{"compound": "phenol adsorbed on bare Si(100), with buckled dimers (p(2×2))", "system": "non-dissociative adsorption, θ = 0.85 nm⁻²", "method": "r2SCAN+rVV10", "largest change in C-C bond length on adsorption [Å]": 0.186, "maximum adsorption-induced C–H bond length change [Å]": 0.011}